Calculated properties

Formula & Symmetry & System & Functional & Result \\
\hline
Ti & No. 194 & freestanding nanowire (growth direction [2-1-10], diameter 1.16 nm), 18 atoms per unit cell & r2SCAN meta-GGA & broken-bond fraction of the ideal bulk-truncated structure (bulk bonds ≤ 3.45 Å) 22 %; fraction of atoms with CN < CN_bulk in the ideal bulk-truncated structure 67 % \\
AlSc & No. 221 & freestanding nanowire (growth direction [110], diameter 0.45 nm), wire stoichiometry Al2Sc2, 4 atoms in the 1D unit cell & r2SCAN meta-GGA & broken-bond fraction of the ideal bulk-truncated structure (bulk bonds ≤ 3.51 Å) 64 %; fraction of atoms with CN < CN_bulk in the ideal bulk-truncated structure 100 % \\